First-principles data

C₂₆H₂₂Br₂N₂O₄ (#2) by r2SCAN+rVV10 => zz component of the N electric-field-gradient tensor in its principal axis system -7.56 ×10²¹ V/m², quadrupole asymmetry parameter for nitrogen 0.16, magnitude of the N quadrupole coupling constant 3.74 MHz, N NQR frequency ν_NQR (highest line) 2.95 MHz, zz component of the Br electric-field-gradient tensor in its principal axis system 73.2 ×10²¹ V/m², quadrupole asymmetry parameter for bromine 0.07
CaMg3O4 (Cmmm) by r2SCAN+SOC => VB spin splitting 0.00 meV, linear-in-k valence-band spin-splitting parameter 0.00 eV Å, conduction-band spin splitting 0.00 meV, SOC-induced spin-splitting parameter α (conduction band) 0.00 eV Å